Calculated properties

1. CuZn$_{3}$InS$_{5}$ in P1, F$_{\mathrm{S}}$ defect, site 1a: 0.37 0.2 0.4: r²SCAN with HSE06 band edges (remark: further charges may be stable) transition level above valence band (+1/-1) 2.06 eV, transition level below conduction band (+1/-1) 0.11 eV
2. ZrOS in P213, F on O's site: r²SCAN with HSE06 band edges (remark: further charges may be stable) zero phonon line (hole capture at charge 0) 3.26 eV
3. NdPdSn in Pnma: r2SCAN states at Fermi level with spin-orbit coupling 0.62 per eV per atom
4. wolframite-type ScTaO4 in P2/c, interstitial Ta: DD-RSH-CAM (remark: further charges may be stable) transition level above valence band (+1/0) 5.41 eV, transition level below conduction band (+1/0) 1.67 eV, transition level above valence band (0/-1) 5.65 eV, transition level below conduction band (0/-1) 1.42 eV, transition level above valence band (-1/-2) 5.94 eV, transition level below conduction band (-1/-2) 1.14 eV
5. Sc$_{4}$GeTe$_{3}$ in Cmmm: r2SCAN calculated band gap with spin-orbit coupling 0.00 eV
6. β-tin monoselenide, (111) face, top layer SnSe, then SnSe: r²SCAN+rVV10 tensile surface stress averaged over directions -0.5 N/m
7. Gd2TiRuO7 in Fd-3m, random alloy: r2SCAN mean sizes of spin moments in atomic spheres (Gd) 6.82 μB, mean sizes of spin moments in atomic spheres (Ru) 1.19 μB
8. Ti$_{5}$Si$_{2}$P$_{2}$ in Cmce, (001) face, top layer 2 Ti, then Si: r2SCAN tensile surface stress averaged over directions 0.4 N/m
9. BaZnPF in P4/nmm, Er on Ba's site: HSE06 (remark: further charges may be stable; 4f levels left out) transition level above valence band (+1/0) 1.21 eV, transition level below conduction band (+1/0) 0.01 eV
10. Bi3PS3 in P21/m, (001) surface, ending in Bi over 2 S, from the bulk band edges: r²SCAN+rVV10 ionization potential 5.06 eV
11. Zn$_{0.629}$Hg$_{0.371}$Se in F-43m, substitutionally disordered alloy: r²SCAN+rVV10 volume 24.6 Å³ per atom
12. Ba$_{2}$InAlO$_{5}$ in P6$_{3}$/mmc, (0001) face, top layer BaO, then Al, from the bulk band edges: HSE06 ionization potential 5.40 eV